{"formula": "monoclinic SrP₂", "sg": "P2₁/c, #14", "xc": "r2SCAN", "elastic constant C46 [GPa]": -2.2}
{"formula": "triclinic C₁₆H₁₈Cl₂N₂O₁₀Pd", "sg": "P-1, #2", "xc": "r²SCAN+rVV10", "m_e* (DOS) [m0]": 5.0, "effective density of states for electrons at T = 300 K [cm^-3]": 2.8e+20, "CB1–CB2 separation [eV]": 0.00, "hole eff. mass [m0]": 4.5, "hole DOS mass m_dh [m0]": 6.3, "VB effective density of states at 300 K [cm^-3]": 4e+20}